First-principles data

compound & symmetry & method & result & observed \\
\hline
TmLuCl6 & C2 & r2SCAN & density 3.79 g/cm³; energy above competing phases 0 meV/atom & - \\
monoclinic ZnBe$_2$S$_3$ & Cc & r2SCAN & density 3.11 g/cm³; energy above competing phases 17 meV/atom; cohesive energy 4.11 eV/atom & - \\
trigonal Cs$_3$Y$_2$I$_9$ & P$\bar{3}$m1 & r2SCAN & density 4.29 g/cm³; energy above competing phases 17 meV/atom; cohesive energy 3.27 eV/atom & - \\
C49 titanium digermanide & - & r2SCAN & density 6.65 g/cm³; energy above competing phases 39 meV/atom; cohesive energy 4.55 eV/atom; states at Fermi level 0.26 per eV per atom & TiGe2 (TiSi2 type, Fddd): density = 6.69 g/cm³ (X-ray) \\
orthorhombic dimolybdenum carbide & - & r2SCAN & density 9.09 g/cm³; energy above competing phases -27 meV/atom; cohesive energy 6.42 eV/atom; states at Fermi level 0.52 per eV per atom & density = 9.18 g/cm³ (β, orthorhombic); Mo2C (β, hexagonal, P63/mmc): cohesive energy = 7.18 eV per atom (atomization energy from thermochemical data at 298 K) \\
Na7O2(PO4) & Pna21 & r2SCAN & density 2.54 g/cm³; energy above competing phases 41 meV/atom; cohesive energy 3.89 eV/atom & - \\
tetragonal CsTaN$_2$ & I$\bar{4}$2d & r2SCAN & density 6.66 g/cm³; energy above competing phases -250 meV/atom; cohesive energy 5.68 eV/atom & - \\
2H-strontium nickelate & - & r²SCAN+U & density 5.44 g/cm³; energy above competing phases 17 meV/atom & - \\
Pb2Ta2O7 & Ima2 & r²SCAN+rVV10 & density 9.52 g/cm³; energy above competing phases 25 meV/atom; cohesive energy 6.43 eV/atom & - \\
triclinic Zn$_{15}$Co$_{16}$SiO$_{48}$ & P1 & HSE06 & density 5.70 g/cm³; energy above competing phases 243 meV/atom & - \\
orthorhombic GaAl$_4$As$_5$ & Cmc2$_1$ & r²SCAN+rVV10 & density 4.04 g/cm³; energy above competing phases 9 meV/atom; cohesive energy 3.90 eV/atom & - \\
tetragonal TiNi$_6$Pt$_4$ZnAl$_8$ & I$\bar{4}$ & r2SCAN & density 9.33 g/cm³; energy above competing phases 50 meV/atom; cohesive energy 5.04 eV/atom; states at Fermi level 0.42 per eV per atom & - \\
Na2HfO3 & C2/m & r2SCAN & density 6.17 g/cm³; energy above competing phases -100 meV/atom; cohesive energy 5.69 eV/atom & - \\
Ho3Pt2 & R-3 & r2SCAN & density 12.45 g/cm³; energy above competing phases 13 meV/atom; states at Fermi level 1.03 per eV per atom & - \\
TmHO & Pnma & rev-vdW-DF2 & density 8.72 g/cm³; energy above competing phases -18 meV/atom & - \\
Eu2Mo3O12 & Pba2 & r²SCAN+U & density 4.41 g/cm³; energy above competing phases 11 meV/atom & - \\